Computed values

| Crystal | Case | Theory | Remark | Average adsorption energy per O atom relative to H2O(g) − H2(g), negative if exothermic [eV] |
|---|---|---|---|---|
| Pt(111) surface bearing a layer of atomic O | 4.2 O atoms/nm² | BEEF-vdW on rescaled rev-vdW-DF2 geometries | the same calculation in rev-vdW-DF2 missed its lab check on pure metals | 1.38 |